DFT results

r²SCAN+rVV10 run on SnSSe/ZrSe2 stack with the upper layer slid 5/6 of the long diagonal away from AbC CaB stacking, SnSSe uppermost in S-Sn-Se order from the bottom, strain-matched to a common lattice, stacking letters run upward with anion sites capitalized, AbC AbC falls at 1/3 (remark: not checked against measurements) finished: relative energy with respect to AbC AbC stacking = 59.81 meV per unit cell, interlayer spacing d (between the facing atomic planes) = 3.461 angstrom, electrostatic potential step Δφ across the slab (vacuum above minus below) = 344.4 mV